tetragonal YSc2InN4 (I4/mmm, #139), under uniaxial strain of -1% in the [110] direction by PBEsol on HSE06 bands + SOC (remark: doubtful) => electron mobility μ_e at room temperature averaged over directions normal to the stress axis 185.1 cm2/V·s
TiSi3C4 (Amm2) by PBEsol on HSE06 bands + SOC (remark: doubtful) => electron mobility μ_e at room temperature averaged over directions normal to the stress axis 723.0 cm2/V·s